{"formula": "bare TiN(100)", "case": "inhibitor layer of butylamine (bound by BuNH2 → C4H10N* + ½ H2), 1.78 nm² cell", "xc": "r²SCAN+rVV10", "remark": "this method missed its lab check on layers' densities and losses", "θ_sat, until sites run out or further molecules gain over 0.5 eV less than the first [molecules per nm²]": 5.6}
{"formula": "MgCp2 adsorbed on amorphous SiO2 with 4.1 Si-CH3 per nm²", "case": "coverage 0.69 per nm², intact", "xc": "r²SCAN+rVV10", "remark": "one small patch, and a learned potential made the glass", "nearest nonbonded approach of adsorbate Mg to surface H [Å]": 3.18, "largest Mg-C bond length change upon adsorption [Å]": 0.044}
{"formula": "clean (110) facet of W", "case": "reaction Zr(NMe2)4 → C8H23N4Zr* + H* (by C-H scission; Zr(NMe2)4 = tetrakis(dimethylamido)zirconium) at a full inhibitor layer of bis(dimethylamino)dimethylsilane (bound by SiMe2(NMe2)2 → SiC4H12N* + C2H6N*; 1.3 per nm²), less one molecule per cell,, 1.48 nm² cell", "xc": "r²SCAN+rVV10", "reacting C-H distance at the transition state [Å]": 1.48, "reacting H-W distance at the transition state [Å]": 1.82, "reacting C-W distance at the transition state [Å]": 2.39}
{"formula": "PH3 adsorbed on bare Ni(111)", "case": "coverage 1.20 per nm², reacted: split into PH (on Ni) and 2 × H (on Ni), 2 P-H bonds opened", "xc": "r²SCAN+rVV10", "remark": "this method missed its lab check; other products may be lower", "reactive adsorption energy from the gas (negative if exothermic) [eV]": -2.72}